## amorphous TiO2 with 4.1 OH per nm², reaction O-H* + Ru(EtCp)2 → O-Ru(EtCp)* + EtCpH (Ru(EtCp)2 = bis(ethylcyclopentadienyl)ruthenium) at a full inhibitor layer of bis(dimethylamino)dimethylsilane (bound by SiMe2(NMe2)2 + H* → SiC4H12N* + C2H7N; 2.0 per nm²), 1.46 nm² cell
HSE06-D3(BJ)//r2SCAN+rVV10 results
remark: not checked against measurements; one patch of a glass that a learned potential made
reaction energy from the separated reactants to the adsorbed products: 1.25 eV
overall reaction energy, separated reactants to separated products: 1.95 eV